amorphous Ga-Zn mixed oxide with a molar Ga-to-Zn ratio of 2:1, O atom (bonded to 2 Ga and 1 Zn; 2.84 Å from the defect) at an O vacancy holding one H (charge -1; as H on metal; the missing O was bonded to 2 Ga and 1 Zn; nearest metals Ga at 1.7 Å, Zn at 2.0 Å, Ga at 2.5 Å, Zn at 3.0 Å and Ga at 3.1 Å) by r²SCAN (remark: such values missed their lab check; a learned potential made the glass; metals trap two of the electrons) -> ¹⁷O QCC (C_Q) 5.62 MHz, asymmetry parameter of the nuclear quadrupole interaction 0.32
shorted metal-ferroelectric-metal structure of Pca2_1 ZrO2(001) with Mo(110) as top and bottom electrodes, 8 cation planes thick, bcc Mo strained to fit the film, abrupt single-domain model, polarization counted from cubic fluorite, with 1 O removed for each outermost cation at its top interface, polarized away from the top interface by PBEsol on r2SCAN+rVV10 geometries (remark: not checked against measurements) -> electric field in the film perpendicular to the interfaces (positive in the polarisation direction) 1.0 MV/cm
beta-ZrF4 (-111), reaction Zr(NMe2)2* + F* + Ga(NMe2)3(g) → Zr(NMe2)3* + GaF(NMe2)2(g) at a top Zr atom (originally bonded to 6 F), 1.80 nm² surface cell by HSE06-D3(BJ)//r2SCAN+rVV10 (remark: not checked against measurements; a state may be metastable) -> ΔE of ligand uptake 0.53 eV
rhodium (100) surface with adsorbed NO, surface cell area 1.16 nm² by r2SCAN+rVV10//rev-vdW-DF2 -> average chemisorption or physisorption energy per adsorbate at 0.9 per nm², negative if bound -2.83 eV, average chemisorption or physisorption energy per adsorbate at 3.4 per nm², negative if bound -2.85 eV, average chemisorption or physisorption energy per adsorbate at 5.2 per nm², negative if bound -2.78 eV, average chemisorption or physisorption energy per adsorbate at 6.9 per nm², negative if bound -2.77 eV, average chemisorption or physisorption energy per adsorbate at 8.6 per nm², negative if bound -2.74 eV, average chemisorption or physisorption energy per adsorbate at 10.3 per nm², negative if bound -2.67 eV
beta-Ga2O3 (C2/m), vanadium (V, which isn't a vacancy) on Ga's site, on the Ga site with 6 O neighbours at a mean 2.00 Å, net spin 0 μB at charge +2 and 1 μB at charge +1, in a metastable form at charge +2 by r²SCAN (remark: the host also self-traps holes; such energies were too low in their lab check) -> Franck-Condon photoionization energy for hole release from charge +2 1.70 eV
TiAl3 (I4/mmm), P trapped at a vacancy of Ti, P next to 3 Ti and 9 Al, one Al atom moved from its own site to a site of Ti, including the vacancy's formation, P taken from P2 gas, removed Ti referred to the pure element by RPBE on rescaled r2SCAN geometries (remark: not checked against measurements) -> dissolution energy neglecting zero-point vibrations 1.08 eV, solution energy with zero-point vibrational energy (ZPVE) evaluated at the r2SCAN level 1.10 eV
α-Al2O3 (#167), N–vacancy defect pair (NO–VO), μ_tot(q = +3) = 0 μB, μ_tot(q = +2) = 1 μB, q = +3 in a metastable atomic configuration by HISS -> total mass-weighted distortion ΔQ (+3/+2) 4.09 amu^½ Å, max. atomic displacement, +3/+2 0.65 angstrom
freestanding (110)-oriented rutile TiO2 (P42/mnm) film 6 cation layers thick, dopants in the middle layers: 1 Si for Ti in a bare 2×1 cell of 38 Å² by r2SCAN+rVV10 (remark: not checked against measurements) -> mean effective co-ordination number of silicon 5.7, average bond length around silicon 1.814 angstrom, mean Si Bader charge 3.23 e, average change in the vectors between bonded atoms far from any dopant 0.01 angstrom
gaseous V(SiH3)3, name: tris(silyl)vanadium by binary-encounter-Bethe (BEB) theory on G0W0 levels//ωB97X-D3(BJ) (remark: not checked against measurements) -> peak electron-impact TICS 20.4 Å², electron energy E_max at peak ionization cross section 59 eV
MoSSe (S-Mo-Se upward) sliding atop MoSSe (Se-Mo-S upward) from AbA BcB to AbA CaC stacking, under +2% biaxial strain, stacking listed bottom to top, anions in uppercase by r2SCAN+rVV10 (remark: this method missed its lab check) -> shear soliton width (Frenkel-Kontorova model) 3.68 nm
zinc-blende GaP (F-43m), interstitial P, net spin 0 μB at charge +1 and 1 μB at charge 0, in a metastable form at charge +1 by HISS + one-dimensional multiphonon theory with HSE06 coupling (remark: such values missed their lab check badly, and real capture can be far faster) -> hole capture cross-section σp at 300 K via direct multiphonon emission, defect charge q = 0 before capture 9.5e-17 cm²
HfZrO4 (Pc), La on Zr's site next to Si on Hf's site, polar orthorhombic phase, Hf and Zr in alternate (001) planes, charge 0, spin 1/2, about C1 symmetry, nucleus: Hf with 7 O at 2.09 to 2.32 Å, 3.44 Å from the atom with the most spin by DD-PBE0 on HSE06 geometries (remark: a lower, rearranged state exists) -> net unpaired spin inside the atomic Voronoi polyhedron -0.003 electrons
wurtzite GaN (P63mc), Cd on Ga's site next to P on N's site, charge 0, spin 1/2, about Cs symmetry, nucleus: P with 3 Ga at 2.22 to 2.23 Å and 1 Cd at 2.42 Å, part of the defect and with the most spin by r2SCAN on HSE06 geometries (remark: the isotropic part lacks core polarization) -> isotropic ³¹P hyperfine coupling constant 165 MHz, ³¹P anisotropic hyperfine coupling constant b (A∥ = a + 2b) 179 MHz
low-cristobalite SiO2(101) with F at 4.9 per nm² and 4.9 per nm² of added HF, recoil ejection of H from the surface, kick along the outward normal to the H atom and not to its ligands, which has 1 H-F bond to the surface or its ligands and lies 1.16 Å below the highest atom, 1.63 nm² cell at 0 K by r2SCAN molecular dynamics (remark: not checked against measurements; may be off, as the trajectory didn't conserve energy well; from the kinematics of one elastic head-on hit from behind, so not a sputtering threshold) -> minimum incident He ion energy to reach the recoil threshold 11.3 eV, minimum incident Ne ion energy to reach the recoil threshold 40.0 eV, minimum incident Ar ion energy to reach the recoil threshold 75.5 eV, minimum incident Kr ion energy to reach the recoil threshold 154 eV, minimum incident Xe ion energy to reach the recoil threshold 240 eV, electron energy Ee required to produce the threshold recoil in a head-on elastic collision 3.32 keV
Ge(100)-2×1 with the dangling bond of every dimer atom saturated by one Br, etch step (*Ge)GeBr3 + HBr(g) → *GeH + GeBr4(g) (HBr breaking the last Ge-Ge back bond; once the site has reacted with 2 HBr), 1.28 nm² surface cell by HSE06-D3(BJ)//r2SCAN+rVV10 (remark: includes the strain of a crowded layer; its k-points omit Γ, so the gap may be too wide; may include the relief of strain in an etched pit) -> theoretical HOMO–LUMO gap of the thin slab after the step (including surface states, any gaseous product removed) 1.78 eV, vacuum-referenced energy of the slab's highest occupied state after reaction and desorption of any volatile product -6.31 eV, vacuum-aligned lowest unoccupied level of the product slab, free of gaseous products -4.53 eV
Mg1 Se4 Zn3 (#215), Cd on the Zn site (CdZn), chemically ordered alloy, elemental reservoirs (Δμi = 0 for all species) by r2SCAN with HSE06 band edges (remark: not checked against measurements) -> defect formation energy E^f for a mid-gap Fermi level 0.21 eV, preferred defect charge q with the electron chemical potential at mid-gap 0.00 e